Computed values

## Ca3Au4 (R-3)
r2SCAN+rVV10 results
elongation of the equilibrium shape: 1
flatness of the equilibrium shape: 1
share of the equilibrium shape on its main form of face: 31 %
mean surface energy of the equilibrium shape: 0.92 J/m²
formation energy of a 5 nm particle: -0.622 eV per atom
sphericity of the equilibrium shape: 0.96

## β-ZnP2
r2SCAN+rVV10 results
elongation of the equilibrium shape: 1.13
flatness of the equilibrium shape: 1.206
share of the equilibrium shape on its main form of face: 44 %
mean surface energy of the equilibrium shape: 0.84 J/m²
formation energy of a 5 nm particle: -0.177 eV per atom
sphericity of the equilibrium shape: 0.90

## MgIn2SnAs4 (magnesium indium tin arsenide) (I-42m)
r2SCAN+rVV10 results
elongation of the equilibrium shape: 1
flatness of the equilibrium shape: 1.01
share of the equilibrium shape on its main form of face: 50 %
mean surface energy of the equilibrium shape: 0.76 J/m²
formation energy of a 5 nm particle: -0.212 eV per atom
sphericity of the equilibrium shape: 0.94

## ZnBeGe2N4 (I-4)
r²SCAN results
elongation of the equilibrium shape: 1.05
flatness of the equilibrium shape: 1
share of the equilibrium shape on its main form of face: 62 %
mean surface energy of the equilibrium shape: 2.14 J/m²
formation energy of a 5 nm particle: -0.333 eV per atom
sphericity of the equilibrium shape: 0.916

## Sc4GeS3 (I4/mmm)
r2SCAN+rVV10 results
elongation of the equilibrium shape: 1.06
flatness of the equilibrium shape: 1
mean surface energy of the equilibrium shape: 0.876 J/m²
formation energy of a 5 nm particle: -1.743 eV per atom
sphericity of the equilibrium shape: 0.81

## Gd2BiN (P4/nmm)
r²SCAN results
elongation of the equilibrium shape: 1
flatness of the equilibrium shape: 2.08
share of the equilibrium shape on its main form of face: 52 %
mean surface energy of the equilibrium shape: 0.62 J/m²
formation energy of a 5 nm particle: -1.288 eV per atom
sphericity of the equilibrium shape: 0.80

## Ti3InB (titanium indium boride) (Pm-3m)
r²SCAN results
elongation of the equilibrium shape: 1
flatness of the equilibrium shape: 1
share of the equilibrium shape on its main form of face: 51 %
mean surface energy of the equilibrium shape: 2.177 J/m²
formation energy of a 5 nm particle: -0.193 eV per atom
sphericity of the equilibrium shape: 0.94

## Y3InO6 (yttrium indium oxide) (R-3)
r2SCAN+rVV10 results
elongation of the equilibrium shape: 1
flatness of the equilibrium shape: 1.05
share of the equilibrium shape on its main form of face: 33 %
mean surface energy of the equilibrium shape: 1.53 J/m²
formation energy of a 5 nm particle: -3.232 eV per atom
sphericity of the equilibrium shape: 0.93

## Hf3Te4 (P63/m)
r2SCAN+rVV10 results
elongation of the equilibrium shape: 1.16
flatness of the equilibrium shape: 1
share of the equilibrium shape on its main form of face: 53 %
mean surface energy of the equilibrium shape: 0.76 J/m²
formation energy of a 5 nm particle: -0.702 eV per atom
sphericity of the equilibrium shape: 0.96

## Zr9O2N4 (P-3c1)
r²SCAN results
elongation of the equilibrium shape: 1.11
flatness of the equilibrium shape: 1
mean surface energy of the equilibrium shape: 1.961 J/m²
formation energy of a 5 nm particle: -1.613 eV per atom
sphericity of the equilibrium shape: 0.96

## Y3SiO (Pnma)
r²SCAN results
elongation of the equilibrium shape: 1.01
flatness of the equilibrium shape: 1.04
share of the equilibrium shape on its main form of face: 20 %
mean surface energy of the equilibrium shape: 1.134 J/m²
formation energy of a 5 nm particle: -1.450 eV per atom
sphericity of the equilibrium shape: 0.97

## Ti3CSb (Cmcm)
r²SCAN results
elongation of the equilibrium shape: 1.25
flatness of the equilibrium shape: 1.189
share of the equilibrium shape on its main form of face: 41 %
mean surface energy of the equilibrium shape: 1.61 J/m²
formation energy of a 5 nm particle: -0.573 eV per atom
sphericity of the equilibrium shape: 0.91

## CrTi2F9 (chromium titanium fluoride) (P-3m1)
r²SCAN results
elongation of the equilibrium shape: 1
flatness of the equilibrium shape: 1.03
formation energy of a 5 nm particle: -3.393 eV per atom

## Pr5PdSb2 (praseodymium palladium antimonide) (Pnma)
r2SCAN+rVV10 results
elongation of the equilibrium shape: 1.04
flatness of the equilibrium shape: 1.092
share of the equilibrium shape on its main form of face: 17 %
mean surface energy of the equilibrium shape: 1.03 J/m²
formation energy of a 5 nm particle: -0.713 eV per atom
sphericity of the equilibrium shape: 0.96

## ScZr2N3 (scandium zirconium nitride) (Immm)
r²SCAN results
elongation of the equilibrium shape: 1.02
flatness of the equilibrium shape: 1.003
mean surface energy of the equilibrium shape: 1.57 J/m²
formation energy of a 5 nm particle: -1.880 eV per atom
sphericity of the equilibrium shape: 0.81

## Cu2BeSiTe4 (I-42m)
r2SCAN+rVV10 results
elongation of the equilibrium shape: 1.06
flatness of the equilibrium shape: 1
share of the equilibrium shape on its main form of face: 47 %
mean surface energy of the equilibrium shape: 0.552 J/m²
formation energy of a 5 nm particle: -0.058 eV per atom
sphericity of the equilibrium shape: 0.95